At the r2SCAN meta-GGA level, MoO₃ (Pc) shows an average Bader charge of Mo of 2.88 e and an average Bader charge of O of -0.96 e.

According to r²SCAN+U shifted to the HSE06 gap, Rb₄Fe₂O₅ (C2/c) has a RI (long-wavelength limit) of 1.76, a high-frequency dielectric constant ε∞ of 3.09, a n(589 nm) of 1.80, a birefringence in the long-wavelength limit of 0.114, a birefringence (λ = 589 nm) of 0.137 and an Abbe number Vd of 22.

According to r2SCAN meta-GGA, CsV₂OS₂ (P4/mmm) has a CIELAB lightness L* of 58, a CIELAB a* of -2, a b* value of -3 and a metric chroma C*ab of 3.

According to r2SCAN meta-GGA, Gd₂ThMg (P4/mmm) has a modulus of the thorium nuclear quadrupole coupling e²Qq/h of 206 MHz, a highest pure quadrupole resonance frequency of thorium of 59.3 MHz, a zz component of the Mg electric-field-gradient tensor in its principal axis system of 0.31 ×10²¹ V/m², an EFG asymmetry parameter η at the Mg site of 0.49, a modulus of the magnesium nuclear quadrupole coupling e²Qq/h of 1.48 MHz and a highest pure quadrupole resonance frequency of magnesium of 0.425 MHz.

According to r²SCAN+U+rVV10, NaCa₂TiCl₈ (P2/m) has a distance between the nearest titanium and chlorine atoms of 2.42 Å, a distance between the nearest sodium and chlorine atoms of 2.65 Å and a distance between the nearest calcium and chlorine atoms of 2.66 Å.

According to r2SCAN meta-GGA, D023 MgAg₃ has an absorptive part of the interband relative permittivity at 0.5 eV of 131, an absorptive part of the interband relative permittivity at 0.75 eV of 56, an absorptive part of the interband relative permittivity at 1 eV of 17, an absorptive part of the interband relative permittivity at 1.25 eV of 7.1, an absorptive part of the interband relative permittivity at 1.5 eV of 3.6 and an absorptive part of the interband relative permittivity at 2 eV of 1.3.

According to r2SCAN meta-GGA, CaBeCl₄ (I4₁/amd) has a formation energy from the elements of -2.17 eV/atom.

At the r2SCAN meta-GGA level, ZrSnSb (Fddd) shows an absorptive part of the interband relative permittivity at 3 eV of 18 and an absorptive part of the interband relative permittivity at 5 eV of 11.

At the r²SCAN+rVV10 level, ZnIn₂Se₂S₂ (P1) shows a m*_DOS (electrons) of 0.18 m_e, a CB effective density of states at 300 K of 1.9e+18 cm^-3, an energy separation between the two lowest conduction bands of 1.44 eV, a hole effective mass mp* of 0.65 m_e, a hole density-of-states effective mass of 1.1 m_e and an effective DOS Nv (T = 300 K) of 2.9e+19 cm^-3.

At the HSE06 hybrid DFT level, AcPdIrO6 (P-31c) shows a calculated lowest direct bandgap of 1.68 eV.

At the r²SCAN+rVV10 level, Ta₂PdSe₆ (C2/m) shows a N(EF) with SOC of 0.15 per eV per atom.

At the r2SCAN meta-GGA level, LaMgCuIn (F-43m) shows a reflectance at 450 nm of 53 %, a reflectance at 550 nm of 56 %, a reflectance at 633 nm of 60 % and a reflectance at 650 nm of 61 %.